DFT results

crystal	symmetry	case	method	remark	result
Cd7Se5Te2	R3m	-	DFT-r2SCAN	-	ΔHf -0.7 eV per atom
Sn4S3Te	Cmmm	at 6 GPa	DFT-r2SCAN	-	longest Te bond length in the first coordination shell 2.997 Å; volume change -8.944 %
A7 P	R-3m	-2% biaxial strain in the (0001) plane	MS-B86bl	-	electronic DOS in a window of about ±0.2 eV centered on the Fermi energy 0.184 states/eV per atom; mean Fermi velocity ⟨vF⟩ 7.032 10⁵ m/s
Hf2Zr4FeSn2	Amm2	-	DFT-HSE06	-	electronic DOS in a window of about ±0.2 eV centered on the Fermi energy 0.663 states/eV per atom
Fe3GaAl2	P4/mmm	-	DFT-PBEsol	-	frequency of the lowest Γ-point optical mode (negative values denote imaginary frequencies) 159.2 cm-1
Ti4IrNi3	R-3m	+0.8% biaxial strain in the (0001) plane	DFT-r2SCAN	-	cell volume per atom 14 A^3/atom
Ce2S2Te	P-3m1	-	PBEsol+SOC	-	net magnetic moment μ 0.4 μB/atom
C18H8N4O2	C2/m	+2% uniaxial strain along [100]	r2SCAN+D3(BJ)	doubtful	electron effective mass m* 1.44 m_e